First-principles data

crystal & symmetry & case & method & remark & result \\
\hline
reaction of the H2PO4⁻ anion with Si(OH)3–OSiH3 (model compound for SiO2) that cleaves the Si–O linkage in water & - & 3 additional explicit H₂O, etchant at 1 mol L⁻¹, associative reaction path & ωB97M-V/SMD//B3LYP-D4 & this method missed its lab check & gas-phase electronic part of the Gibbs energy barrier at 25 °C -106.6 kJ/mol; continuum solvation part of the Gibbs energy barrier at 25 °C 105.5 kJ/mol; zero-point part of the Gibbs energy barrier at 25 °C 3.3 kJ/mol; thermal enthalpy part of the Gibbs energy barrier at 25 °C -3.8 kJ/mol; entropic (-TΔS) part of the Gibbs energy barrier at 25 °C 63.3 kJ/mol \\
vapor-phase oxidative addition (OA) step W(CO)5 + SiH2Cl2 → W(SiH2Cl)Cl(CO)5 & - & - & transition-state theory with Eckart tunneling on PBE0-D3(BJ)//ωB97X-D3(BJ) (ωB97X-V for some structures) & the same calculation in ωB97M-V missed its lab check on rates; overstated, as the saddle lies below the reactants; may be far slower at low pressure & log10 of the rate constant in cm³ molecule⁻¹ s⁻¹ (100 °C, high-pressure limit) -14.9; log10 of the rate constant in cm³ molecule⁻¹ s⁻¹ (200 °C, high-pressure limit) -14.9; log10 of the rate constant in cm³ molecule⁻¹ s⁻¹ (300 °C, high-pressure limit) -14.9; log10 of the rate constant in cm³ molecule⁻¹ s⁻¹ (400 °C, high-pressure limit) -14.9 \\
F_i in a-In-Zn-O (In:Zn = 1:1) & - & fluorine incorporated as fluoride, bridging two indium atoms at 2.14 and 2.29 Å, defect charge -1 & DFT-r2SCAN & a learned potential made the glass & highest harmonic wavenumber of the defect's atoms, with the host held 352 cm-1; Bader charge of that F -0.80 e \\
SiI4/RuAl(110), clean surface & - & coverage 1.00 per nm², reacted: split into SiI (on Ru) and 3 × I (on Ru), 3 I-Si bonds opened & rev-vdW-DF2 & the same calculation in r2SCAN+rVV10 missed its lab check; other products may be lower & reactive adsorption energy from the gas (negative if exothermic) -6.49 eV \\
β-Ga2O3 & - & tantalum-on-gallium substitution, 1×10²⁰ defects per cm³ on octahedral gallium sites, each of charge +2, ignoring scattering by free electrons and holes, mean over crystal directions & PBEsol (partly with r²SCAN force constants) + T-matrix and Boltzmann transport & the same calculation in r2SCAN missed its lab check on dopants that give free carriers; the defect's scattering is probably a little low & lattice thermal conductivity at 300 K (free paths limited by boundaries to 20 nm) 4.78 W/(m K); lattice thermal conductivity at 300 K (free paths limited by boundaries to 100 nm) 7.04 W/(m K); lattice thermal conductivity at 300 K (free paths limited by boundaries to 1000 nm) 10.2 W/(m K) \\
Al substituting for Sc at the asymmetric 35.4° grain boundary (1 -4 1)/(-11 -4 5) (Σ27) in L12 Al3Sc & - & antisites at 1.88 at./nm² in the lowest-energy distribution found & r²SCAN + Landauer transport & this method missed its lab check on pure metals' clean boundaries & specific resistance 1.70 fΩ m²; mean electron reflection probability (incident from the (1 -4 1) grain) 49.9 %; mean electron reflection probability (incident from the (-11 -4 5) grain) 48.7 %; Landauer conductance per area 0.2894 ×10¹⁵ S/m² \\
zinc-blende AlP & F-43m, No. 216 & zinc-on-aluminum substitution, q = -1, defect density 1×10²⁰ cm⁻³, without phonon-carrier scattering & PBEsol (partly with r²SCAN force constants) + T-matrix and Boltzmann transport & the same calculation in r2SCAN missed its lab check on dopants that give free carriers; the defect's scattering is probably a little low & lattice thermal conductivity at 200 K 72.0 W/(m K); lattice thermal conductivity at 400 K 36.7 W/(m K); lattice thermal conductivity at 600 K 24.9 W/(m K) \\
atomic Br adsorbed on Mo/Si-terminated tetragonal MoSi2(110) & - & - & optB88-vdW//rev-vdW-DF2 & the same calculation in rev-vdW-DF2 missed its lab check on binding energies & harmonic free energy of adsorption at 10 Pa (200 °C) -2.34 eV; harmonic free energy of adsorption at 10 Pa (300 °C) -2.14 eV; harmonic free energy of adsorption at 10 Pa (400 °C) -1.94 eV \\
InGaZnO4 in the amorphous phase & - & O atom (bonded to 4 In at 2.09 to 2.32 Å), pristine, quenched model 3 & HSE06 on r²SCAN geometries & such values missed their lab check; a learned potential made the glass & quadrupole coupling C_Q of ¹⁷O 3.88 MHz \\
(21-30) 180° domain wall in wurtzite ZnS & - & IDB* inversion domain boundary, kinks every 2½ unit cells, wall step by motion of these kinks, biaxial strain of +4% normal to the c axis & DFT-PBEsol & not checked against measurements & wall energy 123.9 mJ/m²; barrier for the whole wall to move one step 70.6 mJ/m²; change in polarization across the wall 117.5 μC/cm² \\
Cu & Fm-3m, No. 225 & C_i-O_i defect pair, 108-atom host supercell & PBEsol on rescaled r²SCAN geometries & not checked against measurements & binding energy (of the most stable configuration found, positive if they attract) 0.100 eV \\
gas-phase dipolar dissociation e⁻ + AuBr → Au⁺ + Br⁻ + e⁻ & - & - & B2GP-PLYP-D3(BJ)//ωB97X-D3(BJ) & not checked against measurements & thermochemical threshold energy at 0 K 8.55 eV \\